First-principles data

| Formula | Symmetry | Case | Functional | Result |
|---|---|---|---|---|
| rock salt HfN(110) | - | slab thickness = 4.8 Å | PBE | mean distance to the nearest neighbour 2.215 Å; distance between the film's outermost nuclei 3.062 Å; shortest distance between two atoms 2.213 Å |
| gamma-GaSe | R3m | sheet, 2 layers | r2SCAN+D3(BJ) | mean distance to the nearest neighbour 2.445 Å; height between the outermost atoms 12.82 Å; mean spacing of the layers 8.068 Å |
| Sc2ZnAl(110) | Fm-3m | slab thickness = 7.1 Å | PBEsol | mean distance to the nearest neighbour 2.837 Å; distance between the film's outermost nuclei 4.917 Å; shortest distance between two atoms 2.781 Å |
| anti-CdI2-type Ag2F(10-10) | - | slab thickness = 5.1 Å | PBEsol | mean distance to the nearest neighbour 2.362 Å; distance between the film's outermost nuclei 4.234 Å; shortest distance between two atoms 2.356 Å |
| wurtzite GaSb(10-10) | - | slab thickness = 7.5 Å | PBEsol | mean distance to the nearest neighbour 2.613 Å; distance between the film's outermost nuclei 5.584 Å; shortest distance between two atoms 2.580 Å |
| Fe2Si | I4/mmm | (001) surface, 17.6 Å film | PBEsol | mean distance to the nearest neighbour 2.363 Å; distance between the film's outermost nuclei 16.12 Å; shortest distance between two atoms 2.349 Å |
| NaNO2 | Imm2 | (100) surface, 8.9 Å film | PBEsol | mean distance to the nearest neighbour 1.546 Å; distance between the film's outermost nuclei 7.198 Å; shortest distance between two atoms 1.258 Å |
| IrO2(001) | P4_2/mnm | slab thickness = 7.9 Å | PBEsol | mean distance to the nearest neighbour 1.920 Å; distance between the film's outermost nuclei 6.324 Å; shortest distance between two atoms 1.887 Å |